Computed values

Formula, Space group, Theory, Ni 3d electron count per atom (filled states), DOS-weighted average of E − E_VBM over occupied Ni 3d states [eV], O 2p electron count per atom (filled states), DOS-weighted average of E − E_VBM over occupied O 2p states [eV]
NiCeBa2O5, "Cmc21, #36", r²SCAN+U, 8.2, -3.29, 5.1, -2.09